AgLuYO2 (I4mm)
functional: r2SCAN-L
remark: doubtful: it includes the strain energy of another functional's geometry
mixing enthalpy with respect to I4/mmm Y2AgO2 and I4/mmm Lu2AgO2: 1.484 meV per atom